Calculated properties

Formula; System; Method; Remark; Initial-state In 1s binding-energy shift (relative to its element's mean in the defect-free film) [eV]; Initial-state In 1s binding-energy shift (relative to the same atom without the defect) [eV]
amorphous InGaZnO4; "In atom (bonded to 5 O; to 6 O without the defect; 2.61 Å from the defect) at an O vacancy holding one H (charge +1; as H on metal; the missing O was bonded to 3 In and 1 Ga; nearest metals Ga at 1.9 Å, In at 2.2 Å, In at 2.4 Å, In at 2.6 Å and Ga at 3.6 Å)"; r2SCAN; "not checked against measurements; a learned potential made the glass; without the cell's charged background, about 0.2 eV higher per unit of positive charge; with the core hole its sign may differ"; 0.42; 0.06